DFT results

[DFT (PBEsol)] Al in bcc Mo (at the Σ13 (510)[001] STGB), boundary loaded with 1.32 solute atoms per nm² (remark: the same calculation in r2SCAN missed its lab check): segregation energy at the most stable site, relative to the most stable site in bulk Mo (negative = bound) = -0.25 eV